Calculated properties

orthorhombic CZnZr2 (Cmcm), (001) facet, 4.5 Å film | PET-OMAD-S (machine-learned potential) | specific surface energy 1.66 J m-2
ScNbSi (P4/nmm), (100) surface, 3.8 Å film | HSE (remark: doubtful: it includes the strain energy of another functional's geometry) | specific surface energy 1.94 J m-2
hexagonal AlAsCaO (P6_3mc), (11-20) facet, 5.8 Å film | r²SCAN | specific surface energy 0.94 J m-2
orthorhombic Ca3CuRh (Pmmn), (001) facet, 12.9 Å film | HSE (remark: doubtful: it includes the strain energy of another functional's geometry) | specific surface energy 0.52 J m-2
orthorhombic BaPdSr3 (Cmc2_1), (110) facet, 22.2 Å film | vdW-DF3-opt2 (remark: doubtful: it includes the strain energy of another functional's geometry) | specific surface energy 0.58 J m-2
hexagonal AuZn5 (P-62m), (10-10) facet, 16.5 Å film | HSE (remark: doubtful: it includes the strain energy of another functional's geometry) | specific surface energy 0.99 J m-2
K2SCl4Br2 (I4/m), (101) surface, 22.7 Å film | MS1 (remark: doubtful: it includes the strain energy of another functional's geometry) | specific surface energy 0.07 J m-2
eta-N2Ti3, (11-20) facet, 4.5 Å film | HSE (remark: doubtful: it includes the strain energy of another functional's geometry) | specific surface energy 2.77 J m-2
tetragonal GeHgSb2 (I-42d), (110) facet, 9.0 Å film | HSE (remark: doubtful: it includes the strain energy of another functional's geometry) | specific surface energy 0.40 J m-2
monoclinic Ag2SrTe2 (C2/c), (001) facet, 13.5 Å film | PET-OMAD-S (machine-learned potential) | specific surface energy 0.08 J m-2
orthorhombic HgO3Zn2 (Fdd2), (010) facet, 15.3 Å film | r²SCAN | specific surface energy 0.67 J m-2
rhombohedral Cd3S2Te3Zn2 (R3m), (11-20) facet, 8.5 Å film | HSE12s (remark: doubtful: it includes the strain energy of another functional's geometry) | specific surface energy 0.17 J m-2
tetragonal AsS3Sc4 (I4/mmm), (100) facet, 5.2 Å film | r²SCAN | specific surface energy 0.60 J m-2
tetragonal Fe4P2Sc (P4_2/mnm), (001) facet, 5.3 Å film | r²SCAN (remark: doubtful) | specific surface energy 1.90 J m-2
trigonal MoNNb (P3m1), (11-20) facet, 6.2 Å film | WC (remark: doubtful: it includes the strain energy of another functional's geometry) | specific surface energy 2.56 J m-2
tetragonal CrTa3 (P4/mmm), (110) facet, 4.5 Å film | LDA (remark: doubtful: it includes the strain energy of another functional's geometry) | specific surface energy 3.00 J m-2
tetragonal GaMoTa2 (P4/mmm), (110) facet, 9.4 Å film | r2SCAN+SOC | specific surface energy 2.16 J m-2
V2WFe (Fm-3m), (110) surface, 8.3 Å film | r²SCAN (remark: doubtful: a missing or small moment may come from starting with too little spin, or none) | specific surface energy 3.18 J m-2
VRuO3 (P-1), (010) surface, 16.9 Å film | SevenNet-0 (machine-learned potential) | specific surface energy 1.80 J m-2
tetragonal Ca2InPd (P4/mmm), (110) facet, 5.0 Å film | GGA-PBEsol | specific surface energy 0.66 J m-2
orthorhombic GaPd2Sr2 (Immm), (100) facet, 6.5 Å film | GGA-PBEsol | specific surface energy 0.82 J m-2
trigonal N2OTi6 (P-31m), (10-10) facet, 17.8 Å film | WC (remark: doubtful: it includes the strain energy of another functional's geometry) | specific surface energy 2.96 J m-2
orthorhombic Ge2Hf2NbTa (Immm), (100) facet, 7.6 Å film | r²SCAN | specific surface energy 2.47 J m-2
tetragonal Na2O4RbSb (I-42m), (100) facet, 11.9 Å film | MACE-MPA-0 (machine-learned potential) | specific surface energy 0.46 J m-2